Simulation summary

| formula | symmetry | theory | remark | density of states within about 0.2 eV of the Fermi level [states/eV per atom] |
|---|---|---|---|---|
| Mg5Pd | P4/mmm | optB88-vdW | doubtful: it relaxed to a cell whose proportions differ from the given one's by over 8% | 0.307 |